First-principles data

orthorhombic Cu2SbTe (space group Amm2, no. 38) by r²SCAN → mean atomic volume 21.2 Å3/atom
Sc2NiSb (space group Amm2), on the lattice of Sc2NiAs by r²SCAN-L → density of electronic states g(E) within roughly 0.2 eV on either side of the Fermi level 0.556 states/eV per atom, mean Fermi speed 3.054 10⁵ m/s
MgMnNi2C (space group P4/mmm) by PBEsol+SOC (remark: not the ground state) → magnetic moment per atom 0.27 μ_B/atom
CdI2-type SiS2 by optB88-vdW → minimum optical phonon frequency ω_min at the Γ point (imaginary modes negative) 225.4 cm⁻¹